Simulation summary

Compound & Symmetry & System & Functional & Remark & Result \\
\hline
carborundum & P6$_{3}$mc & 4H polytype, in shear on (0001) along [1-100], other stresses relaxed & RPBE & - & Cauchy shear stress at 1.4% shear strain 2.18 GPa; Cauchy shear stress at 3.5% shear strain 5.43 GPa; Cauchy shear stress at 7% shear strain 10.7 GPa; Cauchy shear stress at 10.5% shear strain 15.5 GPa; Cauchy shear stress at 14% shear strain 19.9 GPa; Cauchy shear stress at 17.5% shear strain 23.6 GPa \\
the aqueous cleavage of the Si-Br bond of SiH(SiH3)2-Br (a cluster model of silicon after a halogen's etch) by OH⁻ & - & 3 further explicit waters, etchant at 1 mol/L, direct path with no adduct & PBE0-D3(BJ)/SMD//B3LYP-D4 & this method missed its lab check; rough, as its top isn't a saddle & ΔG‡(25 °C, largest rise from reactants or any earlier minimum) 38.0 kJ/mol; log10 of the Eyring rate constant per bond (s⁻¹) at 25 °C and 1 M etchant 6.1 \\